With DFT (LDA), we obtain for cadmium incorporated on the aluminum sublattice in LiCuAl2Se4 (I-42m, no. 121) (1 in 8) (remark: doubtful: it includes the strain energy of another functional's geometry) an energy of substitution of 1.64 eV.
Calculations on Ga substituting for Zn in Zn2SbNi3O8 (R-3m) (1 in 4) with DFT-r2SCAN (remark: not the ground state) yield an energy of substitution of -1.06 eV.
Calculations on Sb substituting for Mg in Mg2AgInS4 (I-42m) (1 in 10) with DFT-PBEsol yield an energy of substitution of 4.42 eV.
With DFT-r2SCAN, we obtain for boron incorporated on the nitrogen sublattice in Ti3Zn3N (Fd-3m, no. 227) (1 in 4) an energy of substitution of 3.12 eV.
Calculations on Ni substituting for Cu in KCuS (Pnma) (1 in 8) with MACE-MPA-0 (machine-learned potential) yield an energy of substitution of 0.52 eV.
Calculations on Pt substituting for Pd in SrPdSi (P213) (1 in 16) with r2SCAN+SOC (remark: doubtful: it includes the strain energy of another functional's geometry) yield an energy of substitution of -0.81 eV.
With DFT-PBEsol, we obtain for In substituting for Zr in ZrV2O7 (Pa-3) (1 in 4) an energy of substitution of 7.94 eV.
Calculations on bismuth incorporated on the niobium sublattice in orthorhombic perovskite KNbO3 (1 in 6) with r2SCAN+D3(BJ)-ATM (remark: doubtful: it includes the strain energy of another functional's geometry) yield an energy of substitution of 7.62 eV.
With PET-OMat-S (machine-learned potential), we obtain for selenium incorporated on the tellurium sublattice in NaAu3TiTe4 (P-43m, no. 215) (1 in 16) an energy of substitution of -0.27 eV.
Calculations on Pt substituting for Pd in Heusler ScPd2In (Fm-3m) (1 in 16) with optB88-vdW (remark: doubtful: it includes the strain energy of another functional's geometry) yield an energy of substitution of -0.33 eV.
Calculations on bismuth incorporated on the molybdenum sublattice in MoP (P3m1, no. 156) (1 in 18) with OFR2 (remark: doubtful: it includes the strain energy of another functional's geometry) yield an energy of substitution of 5.70 eV.
With HSE06+D3(BJ), we obtain for Na substituting for Nb (site 1 of 2) in NbS3-I (P-1) (1 in 8) (remark: doubtful: it includes the strain energy of another functional's geometry) an energy of substitution of 2.93 eV.